crystal  space group  case  functional  remark  valence band maximum below the vacuum level [eV]
monoclinic Hf5SSe8Te  No. 8  sheet, 2 layers  LDA  -  5.59
monoclinic InGa2P3  No. 5  (100) facet, 5.9 Å film  WC  -  5.25
monoclinic Hf2S3Te  No. 12  sheet, 3 layers  r²SCAN+D3(BJ)  doubtful  5.23
hexagonal Ba3RuN3  No. 176  (0001) facet, 10.9 Å film  MS1  -  2.22
orthorhombic Cs2AgVS4  No. 70  (010) facet, 13.9 Å film  r²SCAN  -  4.55
NiSe  P63/m  (0001) surface, 3.7 Å film  r²SCAN+rVV10  -  5.23
monoclinic Ca2Pd2Bi  No. 15  (100) facet, 9.7 Å film  r²SCAN  -  2.88
orthorhombic In4GaAs2Sb3  No. 44  (010) facet, 8.9 Å film  HISS  -  5.11
wolframite-type GaTaO4  No. 13  (001) facet, 7.4 Å film  GGA-PBEsol  -  6.81
orthorhombic Ca2ZnO3  No. 71  (010) facet, 14.0 Å film  LDA+U  -  4.68
α-YSF  -  (100) facet, 3.7 Å film  r²SCAN  -  6.72
rhombohedral MnHgTe2  No. 166  (11-20) facet, 3.8 Å film  HSEsol  doubtful: this k-mesh is coarse for a metal  5.64